Calculated properties

ωB97M-V//ωB97X-D3(BJ) gives the electron-induced fragmentation of gas-phase PBr into Br⁺, a neutral phosphorus atom and 2 outgoing electrons (remark: not checked against measurements) a thermodynamic threshold energy at 0 K of 14.46 eV. r2SCAN-D4//ωB97X-D3(BJ) gives the gas-phase dissociative ionization e⁻ + YH(OEt)2 → YH(OEt) + OEt⁺ (rearranged) + 2 e⁻ (remark: not checked against measurements) a thermodynamic threshold energy at 0 K of 11.09 eV. CCSD(T)//ωB97X-D3(BJ) gives the gas-phase dissociative electron attachment e⁻ + SnCl(NMe2) → SnCl + NMe2⁻ (remark: not checked against measurements) a thermodynamic threshold energy at 0 K of 2.37 eV. PBE0-D3(BJ)//ωB97X-D3(BJ) gives e + WF3(OH) → OH + WF3+ + 2e (dissociative ionization, gas phase) (remark: not checked against measurements; a ground state's spin is unsure) a thermodynamic threshold energy at 0 K of 12.88 eV. B2GP-PLYP-D3(BJ)//ωB97X-D3(BJ) predicts that the gas-phase electron-impact dissociative ionization O2CH + e⁻ → H⁺ + CO2 + 2e⁻ (parent molecule: the neutral radical of the formato ligand) (remark: not checked against measurements) has a thermodynamic threshold energy at 0 K of 12.81 eV. ωB97M-V//ωB97X-D3(BJ) gives the gas-phase dissociative electron attachment e⁻ + SiMe2(NHMe) → SiMe(NHMe) + CH3⁻ (remark: not checked against measurements) a thermodynamic threshold energy at 0 K of 1.85 eV. r2SCAN-D4//ωB97X-D3(BJ) gives the gas-phase dissociative electron attachment e⁻ + HfCp2(OH) → HfCp2⁻ + OH (remark: not checked against measurements) a thermodynamic threshold energy at 0 K of 5.06 eV. ωB97M-V//ωB97X-D3(BJ) gives the gas-phase ion-pair formation e⁻ + SiCl2(py) → SiCl2⁻ + pyridine⁺ + e⁻ (py: pyridine) (remark: not checked against measurements) a thermodynamic threshold energy at 0 K of 9.04 eV. CCSD(T)//ωB97X-D3(BJ) gives dissociative ionization of gaseous Ag(N2) to Ag + N2⁺ + 2 e⁻ by electron impact (remark: not checked against measurements) a thermodynamic threshold energy at 0 K of 15.55 eV. CCSD(T)//ωB97X-D3(BJ) predicts that dissociative electron ionisation of an isolated GaHCl2 molecule into GaHCl⁺, atomic chlorine and 2 outgoing electrons (remark: not checked against measurements) has a thermodynamic threshold energy at 0 K of 11.88 eV. PBE0-D3(BJ)//ωB97X-D3(BJ) gives the gas-phase ion-pair formation e⁻ + MoO2Cl2(py) → MoO2Cl2⁻ + pyridine⁺ + e⁻ (py: pyridine) (remark: not checked against measurements) a thermodynamic threshold energy at 0 K of 7.13 eV. ωB97M-V//ωB97X-D3(BJ) gives the process e⁻ + HfCl(NH3) → HfCl⁻ + NH3 (DEA, gas phase) (remark: not checked against measurements) a thermodynamic threshold energy at 0 K of 0.74 eV. r2SCAN-D4//ωB97X-D3(BJ) gives the gas-phase DEA reaction TiCl3(NH3) + e⁻ → TiCl2(NH3)⁻ + Cl (remark: not checked against measurements; a ground state's spin is unsure) a thermodynamic threshold energy at 0 K of 4.10 eV. B2GP-PLYP-D3(BJ)//ωB97X-D3(BJ) gives the gas-phase DEA reaction MoFCl3 + e⁻ → MoCl3⁻ + F (remark: not checked against measurements) a thermodynamic threshold energy at 0 K of 2.26 eV. PBE0-D3(BJ)//ωB97X-D3(BJ) predicts that the gas-phase dissociative electron attachment e⁻ + Ta(O)Me → TaMe + O⁻ (remark: not checked against measurements) has a thermodynamic threshold energy at 0 K of 6.61 eV. CCSD(T)//ωB97X-D3(BJ) gives the electron-induced dipolar dissociation of gaseous VI2 into I⁻ and VI⁺ (remark: not checked against measurements) a thermodynamic threshold energy at 0 K of 7.63 eV. B2GP-PLYP-D3(BJ)//ωB97X-D3(BJ) predicts that dissociative electron ionisation of an isolated BrCN molecule into CBr⁺, atomic nitrogen and 2 outgoing electrons (parent molecule: cyanogen bromide) (remark: this method's mean absolute error is over its lab check's limit) has a thermodynamic threshold energy at 0 K of 16.78 eV. r2SCAN-D4//ωB97X-D3(BJ) predicts that the gas-phase electron-impact dissociative ionization AlFBr + e⁻ → Br⁺ + AlF + 2e⁻ (remark: not checked against measurements) has a thermodynamic threshold energy at 0 K of 14.40 eV. CCSD(T)//ωB97X-D3(BJ) predicts that dissociative electron ionisation of an isolated MoOF2 molecule into MoOF⁺, atomic fluorine and 2 outgoing electrons (remark: not checked against measurements; some of this molecule's thresholds have a large triples correction) has a thermodynamic threshold energy at 0 K of 14.04 eV. r2SCAN-D4//ωB97X-D3(BJ) gives the gas-phase dissociative electron attachment e⁻ + AcOnBu → CH3C(O)OCH2 + nPr⁻ (parent molecule: butyl acetate) (remark: not checked against measurements; a structure keeps a stray imaginary mode) a thermodynamic threshold energy at 0 K of 3.56 eV. CCSD(T)//ωB97X-D3(BJ) gives the gas-phase ion-pair formation e⁻ + RuOI2 → RuI2⁺ + O⁻ + e⁻ (remark: not checked against measurements; some of this molecule's thresholds have a large triples correction; a ground state's spin is unsure) a thermodynamic threshold energy at 0 K of 12.00 eV. PBE0-D3(BJ)//ωB97X-D3(BJ) predicts that the gas-phase ion-pair formation e⁻ + WO2(OMe) → WO(OMe)⁺ + O⁻ + e⁻ (remark: not checked against measurements; a ground state's spin is unsure) has a thermodynamic threshold energy at 0 K of 13.43 eV. PBE0-D3(BJ)//ωB97X-D3(BJ) predicts that the gas-phase ion-pair formation e⁻ + GaMe2Ph → GaMe2⁺ + Ph⁻ + e⁻ (remark: not checked against measurements) has a thermodynamic threshold energy at 0 K of 8.60 eV. B2GP-PLYP-D3(BJ)//ωB97X-D3(BJ) predicts that the electron-induced cleavage of a free C2F5CH2OH molecule into neutral CF3CF2CH2, the OH⁺ fragment ion and 2 outgoing electrons (parent molecule: 2,2,3,3,3-pentafluoro-1-propanol) (remark: this method's mean absolute error is over its lab check's limit) has a thermodynamic threshold energy at 0 K of 16.81 eV.